Relaxed structures from a DFT study of a Ge vacancy near the interface of Al2O3 on Ge(001)

They can include metastable forms and reference structures, such as a clean host or a free molecule. Learned potentials proposed many of the starting structures, and made any amorphous part.

A periodic cell (Al52Ge95H4O90, charge -2), relaxed in r2SCAN:
241
Lattice="11.3521 0 0 0 11.3521 0 0.9681 0.4424 29.8057" pbc="T T T"
O 8.519 8.746 0.07
Ge 5.027 10.574 0.437
Ge 2.057 1.957 0.526
Ge 4.396 4.233 0.487
Ge 7.477 1.425 0.694
Ge 10.596 4.883 0.755
Ge 1.079 6.546 0.822
Ge 7.46 7.445 0.84
Ge 9.875 9.706 0.883
Ge 3.355 0.321 1.901
Ge 5.977 2.94 1.927
Ge 0.299 3.035 1.935
Ge 3.079 5.742 1.97
Ge 5.834 8.803 1.995
Ge 8.849 5.859 2.119
Ge 0.24 8.475 2.087
Ge 8.776 0.07 2.198
Ge 1.756 10.124 3.239
Ge 10.286 1.557 3.407
Ge 7.341 4.413 3.387
Ge 4.469 7.257 3.353
Ge 4.635 1.602 3.512
Ge 1.762 4.309 3.484
Ge 10.189 7.237 3.644
Ge 7.339 10.006 3.557
Ge 0.365 0.14 4.801
Ge 8.807 2.983 4.806
Ge 5.942 5.857 4.805
Ge 3.08 8.68 4.788
Ge 5.976 0.131 4.928
Ge 3.163 2.946 4.932
Ge 0.32 5.755 4.897
Ge 8.767 8.652 5.003
Ge 1.735 1.518 6.317
Ge 7.418 1.566 6.288
Ge 4.562 4.434 6.279
Ge 10.221 4.368 6.284
Ge 1.7 7.246 6.28
Ge 7.344 7.2 6.341
Ge 4.518 10.051 6.269
Ge 10.258 10.107 6.276
Ge 8.838 0.157 7.716
Ge 0.304 2.976 7.703
Ge 5.981 2.992 7.694
Ge 3.143 5.83 7.711
Ge 8.838 5.81 7.721
Ge 5.904 8.63 7.723
Ge 0.276 8.662 7.716
Ge 3.122 11.429 7.734
Ge 4.566 1.53 9.106
Ge 10.241 1.578 9.127
Ge 7.418 4.382 9.109
Ge 1.659 4.458 9.147
Ge 7.371 10.067 9.098
Ge 10.298 7.175 9.184
Ge 4.445 7.306 9.183
Ge 1.769 9.974 9.164
Ge 5.962 5.838 10.448
Ge 3.095 2.951 10.495
Ge 8.804 8.636 10.519
Ge 0.341 11.484 10.476
Ge 8.835 2.992 10.567
Ge 5.959 11.463 10.577
Ge 0.627 6.093 10.775
Ge 2.753 8.312 10.778
Ge 4.515 4.444 11.823
Ge 4.38 9.957 11.771
Ge 10.361 4.434 11.851
Ge 7.342 7.213 11.941
Ge 10.285 10.077 11.863
Ge 1.693 1.52 11.994
Ge 7.43 1.55 11.972
Ge 2.978 5.901 13.085
Ge 5.927 3.066 13.319
Ge 8.867 5.782 13.273
Ge 5.821 8.659 13.268
Ge 11.749 8.701 13.277
Ge 11.553 2.902 13.422
Ge 3.137 11.395 13.363
Ge 8.973 11.492 13.426
Ge 1.824 4.345 14.591
Ge 10.213 7.344 14.62
Ge 7.328 10.084 14.554
Ge 4.626 1.49 14.687
Ge 7.479 4.346 14.738
Ge 4.413 7.139 14.664
Ge 1.589 10.147 14.878
Ge 10.149 1.629 15.099
Ge 11.752 5.891 15.793
Ge 6.436 0.496 15.939
Ge 6.245 6.066 15.956
Ge 8.553 8.585 15.999
Ge 3.097 2.814 16.081
Ge 2.79 8.369 16.105
Ge 7.939 2.472 16.347
Ge 0.583 0.443 16.578
O 7.431 7.266 16.669
O 1.483 7.071 16.807
H 11.036 5.219 16.985
O 1.777 1.92 17.111
H 5.942 11.485 17.327
O 6.386 3.134 17.376
O 9.096 9.487 17.373
O 3.576 9.106 17.46
O 3.59 3.557 17.641
O 5.774 5.845 17.704
O 8.709 2.309 18.05
O 11.708 11.008 18.107
O 6.477 9.168 18.214
Al 5.247 4.223 18.372
Al 0.981 6.756 18.547
Al 6.602 7.346 18.506
Al 1.85 3.145 18.554
Al 4.775 9.171 18.671
O 1.68 5.088 18.809
Al 7.05 2.405 18.961
O 11.416 3.054 18.983
Al 8.336 9.366 18.971
O 5.77 1.285 19.24
O 1.259 8.306 19.21
O 10.745 6.203 19.324
O 8.131 7.568 19.384
Al 11.693 9.767 19.376
Al 9.869 2.215 19.515
O 5.058 7.672 19.563
O 6.618 3.949 19.729
O 4.368 4.77 19.82
O 10.054 9.16 19.834
O 4.45 10.386 19.921
Al 11.203 4.577 20.017
O 7.708 10.651 20.047
O 2.493 3.009 20.22
Al 6.021 11.281 20.206
O 8.108 1.879 20.338
Al 2.708 4.924 20.319
Al 9.778 7.429 20.31
O 10.264 0.695 20.555
O 9.766 3.738 20.672
O 1.356 10.685 20.702
Al 5.621 4.42 21.119
O 2.961 6.564 21.087
Al 3.094 10.467 21.081
Al 4.527 7.488 21.247
O 1.056 4.962 21.281
Al 8.55 11.663 21.336
Al 11.62 0.435 21.648
Al 8.4 3.118 21.586
O 5.651 6.116 21.697
O 11.165 7.38 21.717
O 8.774 6.965 21.809
Al 2.725 2.387 21.863
Al 1.393 6.612 21.913
O 3.444 0.646 22.014
O 3.512 8.983 22.002
O 6.258 11.505 21.99
O 4.574 3.289 22.059
O 6.246 8.505 22.108
O 0.968 1.889 22.324
O 7.266 4.209 22.339
Al 7.072 6.969 22.273
O 8.805 1.67 22.567
O 8.501 10.335 22.673
Al 10.035 7.098 23.046
Al 4.903 0.591 23.057
Al 6.759 9.866 23.101
O 11.267 10.888 23.157
O 2.579 3.245 23.494
O 1.712 6.703 23.58
Al 4.301 3.452 23.806
Al 3.849 9.057 23.757
O 7.395 6.434 23.948
O 5.106 10.369 23.867
Al 0.9 2.685 24.047
Al 9.754 10.244 23.97
Al 7.112 4.578 24.095
O 10.379 5.778 24.223
O 9.997 8.448 24.175
O 4.829 1.819 24.311
Al 8.861 1.828 24.278
O 10.292 2.885 24.426
O 4.433 7.589 24.387
O 5.305 4.765 24.523
O 7.37 2.753 24.575
O 2.581 10.01 24.636
Al 1.042 10.909 24.563
Al 12.127 5.918 24.717
O 7.139 9.112 24.833
O 9.022 11.562 24.995
O 1.317 1.229 25.058
O 0.872 4.233 25.176
Al 9.934 4.393 25.386
Al 4.9 6.332 25.439
Al 7.644 7.46 25.37
O 11.211 10.059 25.585
O 8.156 4.706 25.67
Al 10.714 8.25 25.94
Al 5.172 1.46 26.055
O 12.012 6.972 26.135
O 6.577 11.721 26.18
Al 7.302 3.234 26.331
Al 6.42 9.963 26.272
O 9.044 7.63 26.412
Al 3.239 10.136 26.365
O 3.719 0.571 26.456
O 6.343 6.87 26.465
O 2.76 3.091 26.662
O 3.765 5.868 26.715
Al 8.392 11.668 26.739
Al 2.123 1.434 26.776
O 5.656 2.969 26.816
O 8.506 2.138 26.919
O 4.873 9.586 26.938
Al 0.906 3.831 26.956
O 10.446 4.048 27.042
O 2.748 8.497 26.957
O 1.69 10.963 27.226
Al 2.135 6.826 27.273
O 7.916 9.949 27.323
Al 11.264 10.561 27.447
O 11.93 2.161 27.49
Al 3.456 4.344 27.623
O 9.983 11.733 27.576
O 10.714 8.894 27.656
Al 10.135 2.268 27.773
O 1.765 5.084 27.859
Al 8.983 8.656 27.962
Al 6.4 6.81 28.278
Al 3.875 8.599 28.43
O 6.234 5.175 28.865
O 8.001 7.445 28.901
H 5.556 10.525 28.889
O 2.605 1.356 28.981
O 2.547 7.314 28.971
O 5.25 7.783 29.049
Al 2.131 11.035 29.002
H 10.988 5.056 29.184
O 11.767 10.783 29.304
O 9.606 2.593 29.431
O 3.951 3.771 29.358
O 3.3 9.914 29.435
O 7.327 0.745 29.66

A periodic cell (Al52Ge95H4O90, charge -1, net moment 1 μB), relaxed in r2SCAN:
241
Lattice="11.3521 0 0 0 11.3521 0 0.9681 0.4424 29.8057" pbc="T T T"
O 8.521 8.74 0.078
Ge 5.025 10.564 0.442
Ge 2.06 1.952 0.53
Ge 4.397 4.227 0.488
Ge 7.479 1.418 0.698
Ge 10.597 4.87 0.758
Ge 1.078 6.535 0.823
Ge 7.461 7.438 0.837
Ge 9.877 9.7 0.883
Ge 3.354 0.312 1.906
Ge 5.977 2.932 1.931
Ge 0.304 3.027 1.942
Ge 3.08 5.731 1.975
Ge 5.836 8.791 1.998
Ge 8.849 5.85 2.119
Ge 0.239 8.466 2.089
Ge 8.777 0.06 2.202
Ge 1.757 10.112 3.24
Ge 10.289 1.544 3.41
Ge 7.341 4.405 3.389
Ge 4.471 7.246 3.356
Ge 4.635 1.592 3.517
Ge 1.765 4.297 3.491
Ge 10.186 7.228 3.645
Ge 7.341 9.997 3.561
Ge 0.367 0.124 4.806
Ge 8.81 2.975 4.804
Ge 5.941 5.848 4.811
Ge 3.081 8.669 4.788
Ge 5.977 0.121 4.931
Ge 3.164 2.932 4.943
Ge 0.322 5.748 4.895
Ge 8.767 8.64 5.011
Ge 1.736 1.495 6.327
Ge 7.422 1.557 6.285
Ge 4.561 4.426 6.286
Ge 10.226 4.359 6.279
Ge 1.703 7.235 6.281
Ge 4.517 10.036 6.27
Ge 10.262 10.092 6.284
Ge 7.343 7.189 6.352
Ge 8.84 0.147 7.714
Ge 0.303 2.965 7.7
Ge 5.985 2.983 7.69
Ge 3.134 5.82 7.721
Ge 8.846 5.795 7.723
Ge 0.279 8.637 7.727
Ge 5.899 8.625 7.734
Ge 3.129 11.403 7.749
Ge 4.568 1.521 9.1
Ge 10.241 1.571 9.122
Ge 7.426 4.37 9.103
Ge 7.376 10.057 9.095
Ge 1.657 4.441 9.153
Ge 10.299 7.161 9.2
Ge 4.45 7.275 9.2
Ge 1.747 9.956 9.189
Ge 5.989 5.826 10.449
Ge 3.102 2.936 10.488
Ge 8.802 8.63 10.519
Ge 11.691 11.494 10.481
Ge 8.829 2.976 10.563
Ge 5.974 11.468 10.564
Ge 0.587 6.026 10.799
Ge 2.822 8.35 10.829
Ge 4.552 4.411 11.794
Ge 4.424 9.991 11.798
Ge 10.257 10.104 11.846
Ge 10.336 4.402 11.864
Ge 7.349 7.213 11.946
Ge 1.704 1.518 11.991
Ge 7.427 1.545 11.974
Ge 3.049 5.89 13.045
Ge 5.932 3.061 13.323
Ge 8.87 5.781 13.276
Ge 5.846 8.67 13.278
Ge 11.708 8.757 13.265
Ge 11.566 2.895 13.419
Ge 3.146 11.408 13.371
Ge 8.977 11.508 13.429
Ge 1.826 4.374 14.553
Ge 10.224 7.344 14.607
Ge 7.34 10.1 14.56
Ge 4.631 1.495 14.696
Ge 7.482 4.349 14.737
Ge 4.416 7.167 14.656
Ge 1.592 10.149 14.865
Ge 10.146 1.654 15.094
Ge 11.764 5.901 15.783
Ge 6.247 6.073 15.95
Ge 6.435 0.497 15.955
Ge 8.557 8.595 15.996
Ge 3.103 2.837 16.071
Ge 2.778 8.37 16.106
Ge 7.911 2.489 16.367
Ge 0.575 0.467 16.575
O 7.441 7.269 16.646
O 1.486 7.073 16.804
H 11.043 5.204 16.955
O 1.77 1.949 17.083
H 5.943 11.5 17.347
O 6.378 3.141 17.369
O 3.584 9.113 17.441
O 9.1 9.496 17.366
O 3.588 3.577 17.626
O 5.775 5.858 17.693
O 8.701 2.319 18.05
O 11.721 11.02 18.094
O 6.475 9.168 18.198
Al 5.243 4.239 18.373
Al 6.598 7.354 18.513
Al 1.843 3.161 18.553
Al 0.984 6.765 18.554
Al 4.774 9.176 18.667
O 1.681 5.096 18.801
Al 7.044 2.413 18.973
O 11.409 3.063 18.975
Al 8.34 9.372 18.97
O 5.769 1.285 19.226
O 1.264 8.323 19.191
O 10.745 6.211 19.317
O 8.134 7.575 19.374
Al 11.695 9.78 19.375
Al 9.865 2.223 19.522
O 5.056 7.678 19.559
O 6.606 3.962 19.716
O 4.363 4.781 19.816
O 10.056 9.167 19.825
O 4.447 10.391 19.913
Al 11.197 4.584 20.018
O 7.705 10.657 20.038
O 2.49 3.015 20.212
Al 6.017 11.287 20.205
O 8.103 1.89 20.343
Al 2.705 4.931 20.32
Al 9.779 7.436 20.311
O 10.259 0.698 20.548
O 9.765 3.743 20.674
O 1.353 10.693 20.696
Al 5.618 4.426 21.12
O 2.956 6.575 21.081
Al 3.092 10.473 21.079
Al 4.526 7.496 21.249
O 1.055 4.968 21.275
Al 8.541 11.665 21.34
Al 11.614 0.44 21.648
Al 8.407 3.12 21.6
O 5.65 6.123 21.691
O 11.163 7.383 21.712
O 8.772 6.971 21.805
Al 2.72 2.392 21.859
Al 1.392 6.617 21.915
O 3.444 0.652 22.008
O 3.511 8.989 21.998
O 6.259 11.515 21.985
O 4.568 3.297 22.054
O 6.242 8.509 22.104
O 0.963 1.895 22.318
O 7.261 4.21 22.335
Al 7.07 6.974 22.274
O 8.811 1.669 22.57
O 8.496 10.336 22.672
Al 10.033 7.099 23.046
Al 4.902 0.597 23.055
Al 6.756 9.866 23.106
O 11.264 10.889 23.154
O 2.574 3.249 23.489
O 1.71 6.705 23.581
Al 4.297 3.456 23.803
Al 3.847 9.061 23.756
O 7.394 6.436 23.946
O 5.104 10.373 23.862
Al 0.897 2.688 24.046
Al 9.752 10.244 23.97
Al 7.109 4.58 24.095
O 10.378 5.779 24.221
O 9.995 8.449 24.173
O 4.826 1.824 24.309
Al 8.861 1.828 24.282
O 10.29 2.887 24.427
O 4.432 7.593 24.386
O 5.302 4.769 24.52
O 7.369 2.755 24.573
O 2.579 10.009 24.638
Al 1.04 10.908 24.56
Al 12.126 5.919 24.719
O 7.133 9.113 24.834
O 9.019 11.561 24.996
O 1.315 1.229 25.053
O 0.871 4.233 25.179
Al 9.932 4.395 25.389
Al 4.896 6.335 25.438
Al 7.641 7.46 25.371
O 11.21 10.06 25.584
O 8.153 4.708 25.67
Al 10.713 8.25 25.94
Al 5.168 1.462 26.053
O 12.012 6.971 26.138
O 6.573 11.722 26.181
Al 7.299 3.235 26.33
Al 6.416 9.964 26.275
O 9.042 7.63 26.41
Al 3.237 10.135 26.367
O 3.716 0.57 26.455
O 6.339 6.871 26.467
O 2.759 3.088 26.661
O 3.764 5.868 26.716
Al 8.389 11.668 26.738
Al 2.119 1.432 26.767
O 5.651 2.973 26.816
O 8.503 2.139 26.921
O 4.871 9.587 26.948
Al 0.906 3.83 26.958
O 10.445 4.047 27.045
O 2.747 8.496 26.966
O 1.688 10.963 27.229
Al 2.135 6.823 27.275
O 7.912 9.95 27.326
Al 11.26 10.562 27.445
O 11.93 2.158 27.49
Al 3.458 4.34 27.62
O 9.979 11.733 27.578
O 10.71 8.895 27.657
Al 10.134 2.266 27.773
O 1.768 5.08 27.865
Al 8.979 8.655 27.956
Al 6.396 6.81 28.279
Al 3.875 8.601 28.435
O 6.237 5.174 28.873
O 8 7.444 28.902
H 5.555 10.515 28.894
O 2.604 1.354 28.991
O 2.546 7.311 28.978
Al 2.129 11.033 29.003
O 5.247 7.78 29.059
H 10.987 5.034 29.19
O 11.765 10.782 29.308
O 9.607 2.587 29.437
O 3.953 3.765 29.365
O 3.296 9.912 29.448
O 7.325 0.737 29.673

A periodic cell (Al52Ge95H4O90), relaxed in r2SCAN:
241
Lattice="11.3521 0 0 0 11.3521 0 0.9681 0.4424 29.8057" pbc="T T T"
O 8.527 8.736 0.088
Ge 5.032 10.554 0.448
Ge 2.07 1.948 0.534
Ge 4.404 4.221 0.487
Ge 7.488 1.412 0.701
Ge 10.607 4.858 0.76
Ge 1.087 6.526 0.824
Ge 7.469 7.431 0.835
Ge 9.885 9.694 0.882
Ge 3.363 0.304 1.91
Ge 5.984 2.926 1.934
Ge 0.317 3.02 1.951
Ge 3.091 5.723 1.978
Ge 5.847 8.781 2.005
Ge 8.857 5.843 2.118
Ge 0.249 8.459 2.088
Ge 8.788 0.053 2.207
Ge 1.769 10.101 3.24
Ge 10.303 1.532 3.415
Ge 7.352 4.396 3.39
Ge 4.487 7.235 3.361
Ge 4.645 1.585 3.52
Ge 1.779 4.289 3.497
Ge 10.196 7.219 3.643
Ge 7.354 9.988 3.566
Ge 0.382 0.108 4.811
Ge 8.822 2.966 4.804
Ge 5.957 5.838 4.822
Ge 3.093 8.658 4.79
Ge 5.99 0.113 4.933
Ge 0.334 5.74 4.895
Ge 3.176 2.922 4.951
Ge 8.783 8.63 5.016
Ge 1.749 1.477 6.336
Ge 7.437 1.548 6.284
Ge 10.242 4.35 6.279
Ge 4.571 4.419 6.293
Ge 1.718 7.223 6.282
Ge 4.531 10.023 6.269
Ge 10.279 10.078 6.294
Ge 7.367 7.179 6.365
Ge 8.854 0.136 7.712
Ge 0.309 2.948 7.699
Ge 6 2.976 7.685
Ge 3.14 5.814 7.732
Ge 8.876 5.778 7.741
Ge 0.302 8.616 7.741
Ge 5.916 8.623 7.737
Ge 3.15 11.382 7.76
Ge 4.587 1.511 9.093
Ge 10.254 1.556 9.122
Ge 7.44 4.361 9.102
Ge 7.397 10.044 9.096
Ge 1.678 4.413 9.155
Ge 10.326 7.163 9.233
Ge 4.476 7.258 9.204
Ge 1.75 9.939 9.212
Ge 3.122 2.914 10.483
Ge 6.014 5.816 10.452
Ge 8.809 8.624 10.533
Ge 0.348 11.489 10.491
Ge 8.826 2.953 10.555
Ge 6.005 11.479 10.552
Ge 0.553 5.912 10.832
Ge 2.936 8.406 10.857
Ge 4.566 4.399 11.772
Ge 4.483 10.034 11.83
Ge 10.244 10.119 11.845
Ge 10.303 4.353 11.895
Ge 1.719 1.513 11.989
Ge 7.425 1.551 11.982
Ge 7.357 7.208 11.955
Ge 3.028 5.92 12.941
Ge 5.92 3.065 13.328
Ge 8.867 5.775 13.289
Ge 5.867 8.676 13.293
Ge 11.674 8.773 13.261
Ge 11.582 2.879 13.425
Ge 3.15 11.415 13.383
Ge 8.978 11.523 13.435
Ge 1.827 4.411 14.507
Ge 4.381 7.187 14.62
Ge 10.223 7.339 14.613
Ge 7.348 10.114 14.572
Ge 4.628 1.499 14.708
Ge 7.468 4.357 14.74
Ge 1.578 10.142 14.845
Ge 10.14 1.677 15.086
Ge 11.768 5.902 15.778
Ge 6.217 6.084 15.933
Ge 6.428 0.498 15.972
Ge 8.549 8.599 15.995
Ge 3.102 2.863 16.058
Ge 2.757 8.371 16.105
Ge 7.867 2.511 16.388
Ge 0.557 0.495 16.577
O 7.419 7.277 16.615
O 1.484 7.07 16.802
H 11.053 5.179 16.935
O 1.754 1.98 17.053
O 6.353 3.147 17.366
O 3.593 9.112 17.416
O 9.096 9.5 17.361
H 5.942 11.523 17.372
O 3.576 3.598 17.611
O 5.756 5.871 17.676
O 8.681 2.335 18.047
O 11.731 11.032 18.083
O 6.467 9.171 18.188
Al 5.228 4.257 18.374
Al 6.585 7.361 18.515
Al 1.828 3.178 18.55
Al 0.98 6.772 18.56
Al 4.765 9.181 18.663
O 1.674 5.103 18.796
Al 7.029 2.422 18.986
O 11.395 3.072 18.966
Al 8.334 9.376 18.969
O 5.762 1.282 19.216
O 1.262 8.34 19.169
O 10.74 6.218 19.311
O 8.129 7.576 19.359
Al 11.689 9.79 19.376
Al 9.853 2.232 19.528
O 5.047 7.683 19.555
O 6.59 3.975 19.705
O 4.351 4.792 19.813
O 10.051 9.171 19.816
O 4.435 10.396 19.906
Al 11.186 4.591 20.02
O 7.697 10.662 20.033
O 2.481 3.02 20.204
Al 6.007 11.288 20.206
O 8.094 1.901 20.345
Al 2.695 4.938 20.322
Al 9.773 7.441 20.31
O 10.249 0.701 20.541
O 9.758 3.748 20.677
O 1.343 10.7 20.691
Al 5.609 4.433 21.121
O 2.945 6.585 21.075
Al 3.083 10.479 21.079
Al 4.52 7.505 21.25
O 1.048 4.974 21.271
Al 8.53 11.666 21.343
Al 11.603 0.445 21.647
Al 8.406 3.123 21.613
O 5.642 6.129 21.687
O 11.155 7.386 21.707
O 8.763 6.977 21.8
Al 2.712 2.397 21.855
Al 1.385 6.623 21.918
O 3.438 0.658 22.003
O 4.555 3.304 22.047
O 3.504 8.996 21.996
O 6.253 11.522 21.981
O 6.233 8.514 22.1
O 0.954 1.901 22.311
O 7.25 4.211 22.332
Al 7.062 6.978 22.275
O 8.81 1.667 22.571
O 8.488 10.337 22.67
Al 10.026 7.101 23.044
Al 4.895 0.601 23.054
Al 6.749 9.866 23.109
O 11.256 10.89 23.15
O 2.565 3.253 23.485
O 1.705 6.709 23.582
Al 4.288 3.461 23.801
Al 3.841 9.064 23.755
O 7.389 6.438 23.944
O 5.098 10.377 23.859
Al 0.889 2.691 24.043
Al 9.745 10.245 23.969
Al 7.104 4.581 24.096
O 10.374 5.781 24.22
O 9.99 8.451 24.172
O 4.82 1.829 24.306
Al 8.857 1.828 24.285
O 10.285 2.89 24.426
O 4.429 7.596 24.384
O 5.297 4.771 24.516
O 7.366 2.756 24.573
O 2.574 10.008 24.638
Al 1.035 10.906 24.555
Al 12.122 5.921 24.719
O 7.127 9.114 24.835
O 1.309 1.228 25.045
O 9.014 11.562 24.997
O 0.865 4.235 25.18
Al 9.929 4.397 25.391
Al 4.893 6.337 25.436
Al 7.637 7.461 25.37
O 11.207 10.06 25.583
O 8.149 4.71 25.67
Al 10.712 8.25 25.939
Al 5.163 1.466 26.051
O 12.011 6.97 26.141
O 6.567 11.725 26.182
Al 7.295 3.237 26.332
Al 6.411 9.967 26.276
O 9.039 7.631 26.409
Al 3.233 10.133 26.366
O 3.712 0.569 26.451
O 6.336 6.874 26.468
O 2.758 3.085 26.655
O 3.764 5.867 26.717
Al 8.384 11.67 26.739
Al 2.113 1.43 26.751
O 5.644 2.979 26.816
O 8.498 2.14 26.927
Al 0.906 3.83 26.959
O 10.443 4.045 27.049
O 2.746 8.495 26.971
O 4.869 9.59 26.958
O 1.686 10.964 27.229
Al 2.137 6.82 27.276
O 7.907 9.952 27.328
Al 11.257 10.563 27.442
O 11.93 2.156 27.487
Al 3.465 4.333 27.613
O 9.976 11.734 27.579
O 10.706 8.897 27.657
Al 10.133 2.266 27.771
O 1.773 5.074 27.869
Al 8.976 8.655 27.949
Al 6.394 6.811 28.279
Al 3.877 8.603 28.438
O 6.245 5.174 28.878
O 8.001 7.446 28.904
H 5.562 10.501 28.902
O 2.603 1.353 29.004
O 2.549 7.308 28.982
Al 2.13 11.032 29
O 5.247 7.778 29.068
H 10.994 5.014 29.195
O 11.765 10.781 29.31
O 9.615 2.582 29.443
O 3.96 3.76 29.37
O 3.293 9.912 29.457
O 7.33 0.728 29.688
